Calculated properties

We ran r2SCAN+rVV10 on the rubidium lithium copper telluride Rb2LiCuTe2 (P-4m2) and found that its volumetric mass density is 4.62 g/cm3, its energy relative to competing phases is 49 meV per atom and its cohesion energy is 2.99 eV atom⁻¹.

We ran r2SCAN+rVV10 on Ba2HfNbO6 (P4/mmm) and found that its volumetric mass density is 7.56 g/cm3, its energy relative to competing phases is 29 meV per atom, its cohesion energy is 6.93 eV atom⁻¹ and its D(EF) is 0.18 per eV per atom.

When NaLi2PtH3 (P4/mmm) is calculated with GGA-PBEsol, the volumetric mass density is 5.15 g/cm3 and the D(EF) is 0.08 per eV per atom.

When the silver scandium indium fluoride Ag2ScInF12 (P-1) is calculated with r2SCAN+rVV10, the volumetric mass density is 4.57 g/cm3, the energy relative to competing phases is 15 meV per atom and the cohesion energy is 3.84 eV atom⁻¹.